Calculations on CuAg$_3$ in P6$_3$/mmc, hexagonal with SCAN yield a theoretical band gap E$_g$ of 0.00 eV.
Calculations on the (101) facet of Sr$_3$Ti$_2$O$_6$ in I4/mmm, tetragonal (11.5 Å slab) with HISS yield a theoretical band gap E$_g$ of 0.00 eV.
Calculations on Mg$_2$La$_3$In in P4/mmm, tetragonal with DFT-r2SCAN yield a theoretical band gap E$_g$ of 0.00 eV.
Calculations on the (11$\bar{2}$0) facet of Ba$_2$NiGe in R3m, rhombohedral (6.4 Å slab) with mTASK yield a theoretical band gap E$_g$ of 0.00 eV.
With AM05, we obtain for the (100) surface of Fe3Pt4Ni2 in C2/m (15.7 Å film) a theoretical band gap E$_g$ of 0.00 eV.
Calculations on the (010) surface of WRh5 in Amm2 (5.4 Å film) with DFT-PBEsol yield a theoretical band gap E$_g$ of 0.00 eV.
With DFT-PBEsol, we obtain for the (10$\bar{1}$0) facet of Pd$_6$SnTe$_2$ in P$\bar{6}$2m, hexagonal (6.4 Å slab) a theoretical band gap E$_g$ of 0.00 eV.
Calculations on a two-dimensional crystal of Sb$_2$CrS$_6$ in C2/m, monoclinic (2-layer) with DFT (LDA) yield a theoretical band gap E$_g$ of 0.00 eV.